Computed values

r²SCAN gives a film, in (010) orientation, of Y2Ni2Sn (t ≈ 11 Å, outermost Ni atoms replaced with Pt) an electron work function of 3.9 eV.

PBEsol predicts that the GdPd2Si(001) surface (space group Pnma) (8.3 Å slab) has an electron work function of 3.6 eV.